Simulation summary

Crystal & Space group & Functional & Remark & ΔH$_{mix}$ relative to CaAuAs (P63mc) and CaAuP (P63mc) [meV per atom] \\
\hline
Ca$_{2}$Au$_{2}$AsP & C2/m, #12 & HSE06 & doubtful: it includes the strain energy of another functional's geometry & 0.772 \\